Computed values

1. Mg3Y3Ir2Zn intermetallic (space group #157): DFT (LDA) density of states within about 0.4 eV of the Fermi level 0.642 states/eV per atom